DFT results

crystal	space group	method	total (electronic + ionic) dielectric constant passed to AMSET	polar phonon effective energy ħω_eff [meV]
Ag₂MgSnS₄	P4̄2m, no. 111	phonons at Γ and the response to a field (r2SCAN)	8.5	35